Calculated properties

Within r2SCAN+rVV10//rev-vdW-DF2, Ru(dmbd)(CO)3* → Ru(CH3C(CH)C(CH2)CH3)(CO)3* + H* on Ru(10-15) + 5.9 CO/nm² (1.69 nm² cell, dmbd: 2,3-dimethylbutadiene) (remark: the same calculation in rev-vdW-DF2 missed its lab check on clean surfaces' barriers) is found to have an intrinsic activation energy of the surface step, from the adsorbed reactant of 0.79 eV.

Within optB88-vdW//rev-vdW-DF2, the reaction CH3OH* → CH2OH* + H* on Si/Ti-terminated C54-TiSi2(131) (axes a < b < c) (remark: the same calculation in rev-vdW-DF2 missed its lab check; the barrier may be too low, as DFT didn't follow the whole path) is found to have an intrinsic activation energy of the surface step, from the adsorbed reactant of 1.12 eV and a transition-state energy referenced to the vapour-phase reactant of -0.25 eV.

the reaction Co(iPr-amd)2* → Co(CH3CH(CH2)NC(CH3)NCH(CH3)CH3)(iPr-amd)* + H* on Co/Si-terminated CoSi(100) precovered with 5.1 Cl per nm² (1.56 nm² cell, iPr-amd: N,N'-diisopropylacetamidinate) was studied in r2SCAN+rVV10//rev-vdW-DF2 (remark: the same calculation in rev-vdW-DF2 missed its lab check on clean surfaces' barriers; the energy of spin polarization is rev-vdW-DF2's; includes a transfer of charge that depends on the cell, and is probably overstated; the surface itself rearranges; the layer rearranges into a higher form than its reference, and a lower one may exist; the slab's lower magnetic state isn't used; may be off by tenths of an eV, from the treatment of spin; may be bound too weakly, as this method favours another spin), where its intrinsic activation energy of the surface step, from the adsorbed reactant equals 1.22 eV.

Within rev-vdW-DF2, the Ir(211) surface step NH3(a) → NH2(a) + H(a) (1.6 MeCp/nm² preadsorbed) (A = 1.82 nm²) (remark: this method missed its lab check on clean surfaces' barriers) is found to have an intrinsic activation energy of the surface step, from the adsorbed reactant of 0.94 eV and an ETS − E(separately adsorbed products) of 1.64 eV.